Task: estimate the PBEsol result for KAlSiO4 (space group P31c) (under biaxial strain of -1% in the (0001) plane).
Answer: electron effective mass 0.48 m_e